Relaxed structures from a DFT study of Re on Sn's site in free-standing monolayer 1T-SnS2

They can include metastable forms and reference structures, such as a clean host or a free molecule. Learned potentials proposed many of the starting structures, and made any amorphous part.

A slab (ReS72Sn35, net moment 3 μB), relaxed in rev-vdW-DF2:
108
Lattice="22.0974 0 0 -11.0487 19.1369 0 0 0 19" pbc="T T F"
S 5.518 1.062 8.016
S 9.205 1.062 8.02
S 12.892 1.061 8.019
S 16.579 1.062 8.014
S 3.679 4.247 8.016
S 18.419 4.247 8.013
S 0 4.26 8.011
S 7.365 4.253 8.017
S 11.048 4.252 8.019
S 14.731 4.252 8.015
S -1.839 7.441 8.019
S 1.84 7.441 8.021
S 5.522 7.441 8.019
S 9.206 7.442 8.018
S 12.89 7.442 8.017
S 16.575 7.441 8.017
S -3.682 10.633 8.019
S 0.001 10.632 8.02
S 3.682 10.632 8.02
S 7.365 10.634 8.019
S 11.048 10.631 8.016
S 14.732 10.635 8.017
S -5.524 13.824 8.021
S -1.841 13.822 8.021
S 1.842 13.822 8.021
S 5.524 13.823 8.022
S 9.209 13.827 8.014
S 12.888 13.828 8.015
S -7.36 17.008 8.014
S -3.684 17.01 8.023
S 0 17.01 8.022
S 3.684 17.009 8.022
S 7.359 17.007 8.011
S 1.712 0.989 8.107
S 20.386 0.988 8.105
S 11.049 17.16 8.106
Re 0.001 0 9.5
Sn 3.678 0 9.502
Sn 7.362 0 9.503
Sn 11.049 0 9.503
Sn 14.735 0 9.501
Sn 18.42 0.001 9.499
Sn -1.838 3.185 9.498
Sn 1.838 3.185 9.5
Sn 5.523 3.189 9.496
Sn 9.207 3.189 9.501
Sn 12.89 3.189 9.5
Sn 16.574 3.189 9.493
Sn -3.681 6.376 9.499
Sn 0 6.378 9.506
Sn 3.681 6.376 9.501
Sn 7.365 6.379 9.5
Sn 11.049 6.379 9.501
Sn 14.732 6.379 9.498
Sn -5.525 9.568 9.5
Sn -1.842 9.568 9.502
Sn 1.842 9.568 9.503
Sn 5.524 9.568 9.502
Sn 9.207 9.569 9.5
Sn 12.89 9.569 9.499
Sn -7.368 12.761 9.5
Sn -3.684 12.758 9.503
Sn 0 12.758 9.503
Sn 3.684 12.758 9.504
Sn 7.368 12.761 9.501
Sn 11.048 12.759 9.494
Sn -5.526 15.949 9.508
Sn -1.842 15.948 9.505
Sn 1.842 15.948 9.505
Sn 5.526 15.949 9.507
Sn -9.21 15.952 9.5
Sn 9.209 15.952 9.498
S -0.001 1.977 10.893
S -9.337 18.149 10.894
S 9.337 18.149 10.892
S 3.688 2.13 10.989
S 7.363 2.128 10.982
S 11.049 2.128 10.984
S 14.734 2.128 10.981
S 18.409 2.13 10.986
S -1.839 5.309 10.984
S 1.838 5.309 10.986
S 5.524 5.314 10.982
S 9.207 5.316 10.983
S 12.891 5.316 10.982
S 16.573 5.314 10.979
S -3.684 8.502 10.982
S 0 8.505 10.985
S 3.683 8.502 10.984
S 7.367 8.505 10.983
S 11.049 8.506 10.982
S 14.731 8.505 10.981
S -5.528 11.696 10.983
S -1.842 11.694 10.985
S 1.842 11.694 10.985
S 5.528 11.696 10.984
S 9.209 11.696 10.981
S 12.888 11.696 10.98
S -7.371 14.89 10.986
S -3.683 14.884 10.987
S 0 14.885 10.986
S 3.684 14.885 10.987
S 7.371 14.89 10.986
S 11.048 14.878 10.986
S -5.531 18.075 10.988
S -1.844 18.076 10.986
S 1.845 18.076 10.985
S 5.533 18.076 10.986

A slab (ReS128Sn63, net moment 3 μB), relaxed in r2SCAN+rVV10:
192
Lattice="29.2413 0 0 -14.6207 25.3237 0 0 0 19" pbc="T T F"
S 5.47 1.054 8.038
S 9.132 1.055 8.038
S 12.791 1.056 8.037
S 16.45 1.056 8.035
S 20.109 1.054 8.035
S 23.771 1.054 8.034
S 0.001 4.22 8.036
S 3.648 4.21 8.037
S 7.308 4.219 8.038
S 10.964 4.22 8.039
S 14.62 4.221 8.038
S 18.277 4.22 8.036
S 21.934 4.219 8.034
S 25.594 4.21 8.034
S -1.826 7.381 8.036
S 1.826 7.381 8.037
S 5.479 7.381 8.036
S 9.137 7.385 8.038
S 12.793 7.386 8.039
S 16.448 7.386 8.038
S 20.104 7.385 8.035
S 23.762 7.381 8.034
S -3.655 10.548 8.031
S 0 10.547 8.031
S 3.655 10.548 8.032
S 7.31 10.549 8.034
S 21.931 10.55 8.033
S 10.966 10.551 8.037
S 14.62 10.552 8.037
S 18.275 10.551 8.035
S -5.484 13.717 8.03
S -1.828 13.715 8.027
S 1.828 13.715 8.027
S 5.484 13.716 8.03
S 9.14 13.718 8.034
S 12.794 13.718 8.035
S 16.448 13.718 8.035
S 20.102 13.719 8.033
S -7.313 16.885 8.033
S -3.657 16.884 8.028
S 0 16.883 8.026
S 3.657 16.883 8.028
S 7.313 16.885 8.032
S 10.968 16.888 8.034
S 14.621 16.886 8.034
S 18.273 16.889 8.035
S -1.829 20.05 8.029
S 1.829 20.05 8.028
S -9.141 20.052 8.039
S -5.486 20.051 8.034
S 5.486 20.05 8.032
S 9.141 20.052 8.036
S 12.799 20.06 8.034
S 16.443 20.06 8.035
S -10.965 23.214 8.038
S -7.315 23.215 8.04
S -3.659 23.215 8.035
S 0 23.215 8.033
S 3.658 23.215 8.033
S 7.315 23.215 8.036
S 10.966 23.214 8.035
S 1.724 0.995 8.111
S 27.519 0.995 8.11
S 14.621 23.334 8.111
Re 0 0 9.505
Sn 3.645 0 9.507
Sn 7.303 0 9.505
Sn 10.962 0 9.503
Sn 14.621 0 9.5
Sn 18.279 0 9.5
Sn 21.938 0 9.501
Sn 25.596 0 9.504
Sn -1.823 3.157 9.504
Sn 1.823 3.157 9.506
Sn 5.479 3.163 9.502
Sn 9.135 3.165 9.504
Sn 12.792 3.165 9.504
Sn 16.449 3.165 9.502
Sn 20.106 3.165 9.5
Sn 23.763 3.163 9.498
Sn -3.652 6.325 9.501
Sn 0 6.326 9.506
Sn 3.652 6.325 9.503
Sn 7.308 6.329 9.503
Sn 10.964 6.33 9.505
Sn 14.621 6.331 9.504
Sn 18.277 6.33 9.502
Sn 21.933 6.329 9.499
Sn -5.481 9.494 9.498
Sn -1.827 9.494 9.499
Sn 1.827 9.494 9.5
Sn 5.481 9.494 9.5
Sn 9.137 9.496 9.502
Sn 12.793 9.497 9.504
Sn 16.449 9.497 9.503
Sn 20.104 9.496 9.5
Sn -7.31 12.662 9.497
Sn -3.655 12.661 9.494
Sn 0 12.661 9.493
Sn 3.655 12.661 9.495
Sn 7.31 12.662 9.498
Sn 10.966 12.663 9.501
Sn 14.621 12.663 9.502
Sn 18.276 12.663 9.5
Sn -9.139 15.83 9.499
Sn -5.484 15.828 9.495
Sn -1.828 15.827 9.492
Sn 1.828 15.827 9.491
Sn 5.484 15.828 9.495
Sn 9.139 15.83 9.499
Sn 12.794 15.83 9.5
Sn 16.448 15.83 9.5
Sn -10.969 18.999 9.503
Sn -7.312 18.995 9.501
Sn -3.656 18.993 9.495
Sn 0 18.993 9.493
Sn 3.656 18.993 9.494
Sn 7.312 18.995 9.499
Sn 10.969 18.999 9.501
Sn 14.621 18.998 9.5
Sn -12.798 22.167 9.505
Sn -9.142 22.161 9.508
Sn -5.485 22.159 9.503
Sn -1.828 22.159 9.498
Sn 1.828 22.159 9.496
Sn 5.485 22.159 9.5
Sn 9.142 22.161 9.505
Sn 12.798 22.167 9.504
S -0.001 1.99 10.899
S -12.898 24.329 10.9
S 12.897 24.329 10.899
S 3.655 2.111 10.974
S 7.307 2.11 10.969
S 10.964 2.109 10.969
S 14.621 2.109 10.968
S 18.278 2.109 10.966
S 21.935 2.11 10.965
S 25.585 2.111 10.971
S -1.823 5.266 10.971
S 1.822 5.266 10.972
S 5.48 5.274 10.968
S 9.136 5.275 10.97
S 12.793 5.275 10.97
S 16.45 5.275 10.969
S 20.106 5.275 10.966
S 23.761 5.273 10.965
S -3.653 8.437 10.965
S 0 8.44 10.967
S 3.653 8.438 10.966
S 7.308 8.441 10.967
S 10.964 8.442 10.969
S 14.621 8.442 10.97
S 18.278 8.441 10.967
S 21.933 8.44 10.965
S -5.481 11.606 10.962
S -1.827 11.607 10.961
S 1.827 11.607 10.961
S 5.481 11.607 10.963
S 9.137 11.608 10.966
S 12.793 11.608 10.968
S 16.449 11.608 10.968
S 20.105 11.607 10.965
S -7.31 14.773 10.963
S -3.654 14.772 10.959
S 0 14.772 10.957
S 3.654 14.773 10.959
S 7.31 14.774 10.963
S 10.965 14.775 10.966
S 14.621 14.775 10.967
S 18.276 14.774 10.966
S -9.141 17.941 10.967
S -5.482 17.937 10.963
S -1.827 17.937 10.959
S 1.828 17.937 10.958
S 5.483 17.938 10.961
S 9.14 17.941 10.965
S 12.794 17.941 10.966
S 16.447 17.941 10.966
S -10.972 21.112 10.973
S -7.312 21.103 10.97
S -3.655 21.102 10.964
S 0 21.102 10.961
S 3.656 21.102 10.962
S 7.312 21.104 10.967
S 10.972 21.112 10.971
S 14.62 21.102 10.972
S -9.149 24.269 10.974
S -5.487 24.269 10.969
S -1.828 24.267 10.966
S 1.829 24.267 10.965
S 5.488 24.269 10.966
S 9.149 24.269 10.971

A slab (ReS72Sn35, charge -1, net moment 2 μB), relaxed in rev-vdW-DF2:
108
Lattice="22.0974 0 0 -11.0487 19.1369 0 0 0 19" pbc="T T F"
S 5.535 1.071 8.038
S 9.208 1.061 8.026
S 12.887 1.061 8.015
S 16.56 1.067 7.997
S 18.417 4.249 8.01
S -0.011 4.272 8.009
S 3.695 4.257 8.037
S 7.367 4.254 8.035
S 11.05 4.254 8.023
S 14.731 4.252 8.016
S -1.84 7.447 8.019
S 1.845 7.441 8.023
S 5.523 7.443 8.026
S 9.209 7.443 8.023
S 12.892 7.443 8.018
S 16.579 7.443 8.015
S -3.682 10.632 8.019
S -0.002 10.631 8.018
S 3.675 10.625 8.017
S 7.363 10.63 8.015
S 11.048 10.632 8.017
S 14.735 10.636 8.015
S -5.52 13.821 8.02
S -1.843 13.82 8.019
S 1.831 13.815 8.013
S 5.508 13.805 8.003
S 9.205 13.808 7.998
S 12.888 13.825 8.01
S -7.355 16.991 8.011
S -3.682 17.014 8.024
S -0.01 17.007 8.017
S 3.661 17.005 8.003
S 7.304 16.975 7.958
S 20.399 0.986 8.097
S 11.054 17.172 8.097
S 1.715 0.99 8.153
Re 0 -0.001 9.498
Sn 3.672 0.011 9.536
Sn 7.36 0.005 9.514
Sn 11.049 0 9.504
Sn -1.829 3.168 9.497
Sn 1.845 3.175 9.536
Sn 5.523 3.189 9.528
Sn 9.21 3.19 9.512
Sn 12.898 3.187 9.502
Sn 16.588 3.18 9.497
Sn -3.676 6.366 9.498
Sn 0.001 6.362 9.501
Sn 3.684 6.371 9.514
Sn 7.367 6.382 9.512
Sn 11.052 6.381 9.506
Sn 14.737 6.377 9.498
Sn -5.524 9.568 9.499
Sn -1.842 9.562 9.502
Sn 1.84 9.561 9.503
Sn 5.524 9.568 9.504
Sn 9.209 9.576 9.502
Sn 12.891 9.575 9.498
Sn -7.373 12.77 9.499
Sn -3.688 12.76 9.503
Sn -0.003 12.756 9.5
Sn 3.681 12.755 9.495
Sn 7.365 12.765 9.49
Sn 11.048 12.775 9.498
Sn -1.849 15.95 9.504
Sn 1.838 15.947 9.495
Sn 5.525 15.948 9.476
Sn -9.22 15.968 9.499
Sn -5.539 15.957 9.502
Sn 9.203 15.962 9.462
Sn 3.689 19.133 9.49
Sn 7.377 19.127 9.462
S 9.334 18.147 10.844
S -0.006 1.964 10.899
S -9.35 18.15 10.9
S 7.386 2.132 11.002
S 11.06 2.13 10.99
S 14.733 2.124 10.979
S 18.404 2.147 10.987
S 3.743 2.161 11.042
S -1.84 5.311 10.987
S 1.843 5.327 11.002
S 5.539 5.331 11.002
S 9.218 5.322 10.994
S 12.894 5.318 10.985
S 16.57 5.317 10.979
S -3.686 8.5 10.983
S 0 8.503 10.985
S 3.685 8.506 10.991
S 7.375 8.513 10.99
S 11.052 8.508 10.986
S 14.732 8.505 10.982
S -5.531 11.694 10.984
S -1.844 11.693 10.985
S 1.84 11.693 10.983
S 5.527 11.694 10.981
S 9.205 11.697 10.98
S 12.889 11.692 10.98
S -7.369 14.888 10.988
S -3.685 14.885 10.986
S -0.002 14.883 10.984
S 3.683 14.884 10.972
S 7.356 14.881 10.964
S 11.061 14.866 10.988
S -5.513 18.069 11.003
S -1.839 18.075 10.991
S 1.842 18.076 10.98
S 5.516 18.067 10.964

A slab (ReS128Sn63, charge -1, net moment 2 μB), relaxed in r2SCAN+rVV10:
192
Lattice="29.2413 0 0 -14.6207 25.3237 0 0 0 19" pbc="T T F"
S 12.791 1.051 8.035
S 16.443 1.05 8.021
S 20.097 1.051 8.012
S 23.751 1.057 8.005
S -0.004 4.238 8.037
S 10.966 4.219 8.034
S 14.62 4.218 8.02
S 18.276 4.219 8.015
S 21.936 4.219 8.019
S 25.595 4.215 8.027
S -1.822 7.392 8.045
S 9.136 7.386 8.037
S 12.792 7.386 8.02
S 16.451 7.386 8.012
S 20.109 7.387 8.018
S 23.769 7.387 8.03
S -3.65 10.555 8.045
S 3.654 10.552 8.048
S 7.306 10.552 8.035
S 10.963 10.552 8.02
S 14.622 10.554 8.012
S 18.282 10.555 8.016
S 21.939 10.555 8.031
S -5.477 13.72 8.047
S 5.474 13.713 8.037
S 9.131 13.715 8.021
S 12.792 13.72 8.012
S 16.453 13.722 8.015
S 20.11 13.723 8.031
S -7.304 16.886 8.048
S 3.644 16.876 8.039
S 7.294 16.872 8.023
S 10.959 16.879 8.012
S 14.622 16.888 8.019
S 18.282 16.892 8.03
S -9.13 20.05 8.046
S 1.816 20.042 8.039
S 5.466 20.038 8.02
S 9.119 20.031 8.004
S 12.791 20.04 8.006
S 16.448 20.059 8.027
S -10.953 23.201 8.038
S -0.008 23.208 8.037
S 3.641 23.208 8.019
S 7.286 23.205 8.004
S 10.912 23.182 7.969
S 27.531 0.995 8.098
S 5.493 1.063 8.066
S 9.14 1.053 8.051
S 3.668 4.225 8.066
S 7.311 4.221 8.058
S 1.834 7.389 8.053
S 5.482 7.389 8.051
S 0.001 10.554 8.053
S -1.827 13.717 8.055
S 1.822 13.715 8.051
S -3.655 16.882 8.055
S -0.006 16.879 8.052
S -5.48 20.048 8.053
S -1.832 20.044 8.051
S -7.305 23.217 8.054
S -3.658 23.209 8.052
S 14.627 23.344 8.099
S 1.727 0.997 8.165
Re 0.001 0 9.5
Sn 3.638 0.013 9.543
Sn 7.301 0.006 9.525
Sn 10.962 0.002 9.512
Sn 14.621 0 9.496
Sn 18.279 -0.002 9.482
Sn -1.808 3.132 9.499
Sn 1.83 3.145 9.542
Sn 5.479 3.163 9.538
Sn 9.137 3.165 9.514
Sn 12.795 3.166 9.495
Sn 16.453 3.164 9.482
Sn 20.113 3.16 9.478
Sn 23.777 3.151 9.488
Sn -3.643 6.31 9.5
Sn 0.003 6.308 9.511
Sn 3.655 6.319 9.525
Sn 7.31 6.33 9.514
Sn 10.967 6.332 9.496
Sn 14.624 6.331 9.481
Sn 18.282 6.328 9.478
Sn 21.94 6.323 9.484
Sn -5.478 9.488 9.502
Sn -1.825 9.484 9.516
Sn 1.827 9.485 9.519
Sn 5.483 9.492 9.511
Sn 9.139 9.498 9.495
Sn 12.795 9.499 9.481
Sn 16.452 9.498 9.476
Sn 20.108 9.495 9.485
Sn -7.31 12.662 9.501
Sn -3.656 12.657 9.516
Sn -0.001 12.655 9.519
Sn 3.654 12.657 9.513
Sn 7.31 12.662 9.496
Sn 10.967 12.667 9.482
Sn 14.622 12.669 9.476
Sn 18.276 12.667 9.485
Sn -9.143 15.836 9.5
Sn -5.487 15.829 9.516
Sn -1.831 15.825 9.521
Sn 1.825 15.824 9.514
Sn 5.482 15.826 9.498
Sn 9.138 15.831 9.483
Sn 12.794 15.839 9.478
Sn 16.446 15.84 9.485
Sn -10.978 19.014 9.5
Sn -7.32 19.001 9.516
Sn -3.662 18.995 9.521
Sn -0.004 18.992 9.514
Sn 3.654 18.992 9.498
Sn 7.311 18.993 9.481
Sn 10.965 19.004 9.472
Sn 14.617 19.016 9.489
Sn -12.813 22.191 9.5
Sn -9.157 22.173 9.512
Sn -5.493 22.163 9.519
Sn -1.833 22.16 9.513
Sn 1.826 22.158 9.498
Sn 5.483 22.158 9.481
Sn 9.142 22.161 9.46
Sn 12.79 22.179 9.457
Sn 7.32 25.318 9.472
Sn 10.983 25.312 9.457
S 12.894 24.326 10.833
S -0.006 1.978 10.901
S 18.275 2.111 10.947
S 21.924 2.106 10.944
S 16.452 5.279 10.944
S 20.1 5.275 10.945
S 14.626 8.444 10.944
S 18.274 8.441 10.944
S 12.797 11.608 10.944
S 16.447 11.606 10.944
S 10.97 14.772 10.944
S 14.618 14.77 10.945
S 9.138 17.934 10.944
S 12.786 17.934 10.944
S 7.308 21.102 10.938
S 10.952 21.097 10.933
S -12.91 24.329 10.902
S 5.48 24.27 10.944
S 9.127 24.26 10.932
S 3.71 2.142 11.031
S 7.336 2.119 10.993
S 10.983 2.119 10.971
S 14.629 2.116 10.956
S 25.573 2.122 10.962
S -1.827 5.265 10.972
S 1.831 5.284 10.993
S 5.502 5.294 10.992
S 9.155 5.286 10.974
S 12.804 5.282 10.955
S 23.75 5.273 10.955
S -3.66 8.432 10.971
S 0 8.437 10.98
S 3.662 8.445 10.984
S 10.976 8.448 10.955
S 21.925 8.438 10.957
S 7.323 8.451 10.974
S -5.489 11.601 10.971
S -1.83 11.603 10.982
S 1.83 11.606 10.981
S 5.49 11.609 10.973
S 9.147 11.611 10.956
S 20.097 11.603 10.955
S -7.318 14.769 10.971
S -3.66 14.77 10.984
S 0 14.771 10.984
S 3.658 14.772 10.974
S 7.315 14.772 10.958
S 18.269 14.768 10.953
S -9.149 17.937 10.971
S -5.489 17.936 10.984
S -1.829 17.938 10.984
S 1.829 17.938 10.975
S 5.484 17.936 10.96
S 16.442 17.932 10.955
S -10.975 21.109 10.973
S -7.314 21.105 10.98
S -3.656 21.106 10.985
S 0.001 21.106 10.974
S 3.656 21.104 10.956
S 14.625 21.086 10.963
S -9.128 24.267 10.994
S -5.476 24.273 10.984
S -1.822 24.274 10.973
S 1.829 24.273 10.958

A slab (ReS72Sn35, charge -2, net moment 1 μB), relaxed in rev-vdW-DF2:
108
Lattice="22.0974 0 0 -11.0487 19.1369 0 0 0 19" pbc="T T F"
S 5.544 1.073 8.016
S 9.209 1.06 8.02
S 12.887 1.06 8.02
S 16.553 1.072 8.016
S -0.001 4.314 7.972
S 3.7 4.265 8.015
S 7.366 4.253 8.03
S 11.048 4.254 8.028
S 14.73 4.254 8.03
S 18.396 4.264 8.016
S 5.523 7.446 8.018
S 9.208 7.442 8.028
S 12.889 7.442 8.028
S 16.573 7.446 8.019
S -1.85 7.457 8.007
S 1.848 7.457 8.006
S -3.681 10.633 8.011
S -0.001 10.637 8.006
S 3.68 10.633 8.011
S 7.362 10.632 8.02
S 11.048 10.631 8.032
S 14.734 10.632 8.02
S -5.516 13.808 8.009
S -1.838 13.818 8.007
S 1.836 13.818 8.007
S 5.515 13.808 8.009
S 9.206 13.799 8.018
S 12.891 13.798 8.018
S -7.31 16.978 7.972
S -3.667 17.009 8.009
S -0.001 17.008 8.012
S 3.666 17.009 8.008
S 7.31 16.979 7.973
S 1.696 0.982 8.126
S 20.398 0.981 8.125
S 11.047 17.178 8.128
Re -0.001 0 9.5
Sn 3.658 0 9.497
Sn 7.351 0 9.5
Sn 11.048 0 9.501
Sn 14.745 0 9.5
Sn 18.438 0.001 9.5
Sn -1.829 3.168 9.499
Sn 1.83 3.17 9.5
Sn 5.505 3.179 9.52
Sn 9.201 3.186 9.509
Sn 12.895 3.186 9.509
Sn 16.59 3.179 9.52
Sn -3.677 6.367 9.499
Sn -0.001 6.358 9.476
Sn 3.676 6.368 9.498
Sn 7.36 6.376 9.508
Sn 11.048 6.379 9.513
Sn 14.737 6.376 9.509
Sn -5.525 9.568 9.501
Sn -1.843 9.562 9.491
Sn 1.841 9.562 9.491
Sn 5.524 9.569 9.5
Sn 9.206 9.575 9.51
Sn 12.89 9.575 9.51
Sn -7.372 12.769 9.501
Sn -3.689 12.761 9.492
Sn -0.001 12.758 9.488
Sn 3.688 12.761 9.492
Sn 7.372 12.769 9.501
Sn 11.048 12.78 9.524
Sn -9.219 15.966 9.5
Sn -5.543 15.958 9.48
Sn -1.848 15.951 9.492
Sn 1.846 15.95 9.492
Sn 5.541 15.958 9.479
Sn 9.216 15.967 9.5
S -0.001 1.963 10.873
S -9.352 18.158 10.872
S 9.349 18.157 10.873
S 7.38 2.128 10.992
S 11.048 2.129 10.99
S 14.716 2.128 10.992
S 3.737 2.158 11.025
S 18.36 2.158 11.026
S -1.843 5.337 10.981
S 1.842 5.337 10.981
S 5.533 5.329 10.991
S 9.211 5.319 10.994
S 12.885 5.318 10.994
S 16.564 5.329 10.991
S -3.687 8.505 10.981
S -0.001 8.505 10.968
S 3.686 8.505 10.98
S 7.368 8.504 10.99
S 11.048 8.5 10.995
S 14.729 8.504 10.99
S -5.526 11.691 10.982
S -1.841 11.695 10.973
S 1.84 11.694 10.973
S 5.525 11.691 10.982
S 9.2 11.68 10.993
S 12.897 11.681 10.994
S 11.047 14.821 11.028
S -7.348 14.872 10.984
S -3.683 14.883 10.971
S -0.001 14.883 10.974
S 3.681 14.883 10.97
S 7.347 14.872 10.984
S -5.506 18.065 10.983
S -1.84 18.077 10.982
S 1.839 18.077 10.981
S 5.504 18.064 10.983

A slab (ReS128Sn63, charge -2, net moment 1 μB), relaxed in r2SCAN+rVV10:
192
Lattice="29.2413 0 0 -14.6207 25.3237 0 0 0 19" pbc="T T F"
S 9.145 1.05 8.026
S 5.502 1.061 8.031
S 12.796 1.052 8.023
S 16.445 1.053 8.023
S 20.095 1.053 8.027
S 23.739 1.064 8.03
S 3.671 4.232 8.026
S 7.312 4.22 8.031
S 10.968 4.219 8.022
S 14.621 4.22 8.023
S 18.274 4.222 8.029
S 21.928 4.223 8.039
S 25.568 4.234 8.031
S -0.001 4.279 7.99
S -1.837 7.406 8.02
S 1.834 7.405 8.014
S 5.483 7.393 8.018
S 9.14 7.388 8.019
S 12.795 7.387 8.022
S 16.45 7.387 8.028
S 20.102 7.39 8.033
S 23.756 7.396 8.031
S -3.659 10.563 8.026
S -0.003 10.563 8.017
S 3.655 10.562 8.013
S 7.311 10.556 8.014
S 10.967 10.553 8.019
S 14.623 10.553 8.029
S 18.277 10.554 8.034
S 21.93 10.557 8.033
S -5.483 13.72 8.033
S -1.83 13.722 8.024
S 1.824 13.722 8.016
S 5.48 13.719 8.014
S 9.136 13.716 8.018
S 12.795 13.716 8.03
S 16.451 13.717 8.038
S 20.106 13.717 8.038
S -7.304 16.876 8.037
S -3.655 16.881 8.03
S -0.003 16.883 8.022
S 3.65 16.882 8.016
S 7.303 16.877 8.016
S 10.962 16.878 8.027
S 14.623 16.88 8.047
S 18.283 16.877 8.042
S -9.126 20.03 8.034
S -5.475 20.041 8.031
S -1.827 20.045 8.026
S 1.822 20.046 8.02
S 5.473 20.043 8.016
S 9.127 20.032 8.019
S 12.793 20.026 8.035
S 16.452 20.025 8.042
S -10.914 23.181 8
S -7.291 23.208 8.028
S -3.647 23.208 8.026
S -0.002 23.21 8.024
S 3.645 23.21 8.021
S 7.29 23.211 8.018
S 10.916 23.184 7.993
S 1.707 0.983 8.135
S 27.535 0.985 8.135
S 14.622 23.351 8.139
Re 0 0 9.501
Sn 3.623 0 9.501
Sn 7.291 0 9.496
Sn 10.958 0 9.49
Sn 14.62 0 9.488
Sn 18.283 0 9.489
Sn 21.95 0 9.493
Sn 25.618 0 9.498
Sn -1.812 3.138 9.497
Sn 1.811 3.138 9.496
Sn 5.459 3.152 9.51
Sn 9.127 3.161 9.49
Sn 12.79 3.163 9.487
Sn 16.451 3.163 9.49
Sn 20.114 3.161 9.496
Sn 23.781 3.152 9.515
Sn -3.646 6.314 9.495
Sn 0 6.304 9.473
Sn 3.645 6.314 9.486
Sn 7.3 6.324 9.486
Sn 10.96 6.328 9.485
Sn 14.62 6.33 9.489
Sn 18.281 6.328 9.496
Sn 21.94 6.324 9.499
Sn -5.479 9.49 9.496
Sn -1.827 9.484 9.486
Sn 1.826 9.485 9.48
Sn 5.479 9.49 9.479
Sn 9.134 9.495 9.481
Sn 12.791 9.497 9.488
Sn 16.449 9.497 9.495
Sn 20.106 9.495 9.498
Sn -7.311 12.662 9.501
Sn -3.656 12.658 9.493
Sn 0 12.656 9.483
Sn 3.655 12.658 9.479
Sn 7.31 12.662 9.479
Sn 10.965 12.666 9.487
Sn 14.62 12.668 9.498
Sn 18.276 12.666 9.502
Sn -9.142 15.834 9.506
Sn -5.487 15.829 9.5
Sn -1.829 15.827 9.491
Sn 1.828 15.827 9.482
Sn 5.486 15.829 9.48
Sn 9.141 15.834 9.485
Sn 12.794 15.839 9.499
Sn 16.446 15.839 9.508
Sn -10.975 19.01 9.509
Sn -7.32 19 9.501
Sn -3.661 18.996 9.494
Sn 0 18.994 9.488
Sn 3.66 18.996 9.481
Sn 7.32 19 9.482
Sn 10.975 19.01 9.495
Sn 14.62 19.019 9.523
Sn -12.81 22.186 9.507
Sn -9.161 22.172 9.487
Sn -5.494 22.163 9.495
Sn -1.831 22.16 9.491
Sn 1.831 22.16 9.487
Sn 5.493 22.163 9.484
Sn 9.161 22.172 9.475
Sn 12.809 22.186 9.502
S 0 1.973 10.863
S 0.002 8.447 10.944
S 3.664 8.449 10.947
S 7.318 8.449 10.947
S 10.967 8.443 10.949
S 1.831 11.61 10.945
S 5.486 11.609 10.944
S 9.138 11.604 10.947
S 3.656 14.771 10.945
S 7.308 14.766 10.946
S 1.829 17.937 10.949
S 5.48 17.934 10.946
S 3.652 21.102 10.949
S 7.305 21.1 10.944
S -12.914 24.34 10.868
S 12.912 24.339 10.865
S 3.709 2.144 11.002
S 7.334 2.116 10.964
S 10.976 2.116 10.954
S 14.62 2.113 10.953
S 18.264 2.114 10.957
S 21.907 2.113 10.966
S 25.533 2.141 11.003
S -1.83 5.3 10.96
S 1.832 5.302 10.956
S 5.498 5.296 10.959
S 9.148 5.284 10.953
S 12.795 5.279 10.952
S 16.443 5.278 10.956
S 20.091 5.281 10.963
S 23.744 5.293 10.968
S -3.661 8.448 10.958
S 14.618 8.44 10.955
S 18.27 8.441 10.961
S 21.923 8.448 10.963
S -5.485 11.608 10.962
S -1.826 11.609 10.953
S 12.79 11.601 10.955
S 16.445 11.601 10.963
S 20.101 11.604 10.966
S -7.309 14.767 10.968
S -3.653 14.771 10.96
S 0.003 14.772 10.95
S 10.96 14.759 10.956
S 14.617 14.758 10.968
S 18.277 14.76 10.971
S -9.135 17.928 10.971
S -5.479 17.935 10.964
S -1.825 17.937 10.956
S 9.133 17.927 10.953
S 12.781 17.915 10.971
S 16.455 17.916 10.979
S 14.618 21.042 11.01
S -10.947 21.09 10.973
S -7.305 21.103 10.958
S -3.65 21.104 10.958
S 0.001 21.103 10.954
S 10.944 21.088 10.962
S -9.115 24.263 10.966
S -5.472 24.274 10.959
S -1.823 24.272 10.955
S 1.823 24.27 10.953
S 5.472 24.27 10.954
S 9.114 24.259 10.96
